Calculated properties

- Ti6PtZn5 (Cmmm): r2SCAN meta-GGA enthalpy of formation -0.39 eV per atom
- monoclinic Ti2Au8Zn (C2/m, #12): r2SCAN meta-GGA enthalpy of formation -0.27 eV per atom
- SrIrIO6 (P312): r2SCAN meta-GGA enthalpy of formation -1.23 eV per atom
- Mg2ZnF6 (Pnnm): r2SCAN meta-GGA enthalpy of formation -3.38 eV per atom